Computed values

According to HISS, interstitial oxygen near the interface between amorphous SiO2 and the underlying amorphous InGaZnO4 (d = 5.1 Å from interface 1 into the a-InGaZnO4, bonded to 1 O (charge +2), bonded to 1 Ga, 1 In and 1 Zn (charge 0)) (remark: one site in one model; a metastable level in HSE06; includes a wider rearrangement of the stack; not converged with the cell's size; its depth differs with its charge; the same calculation in HSE06 missed its lab check) has an ε(+2/+1) − E_VBM, a-InGaZnO4 of 2.29 eV.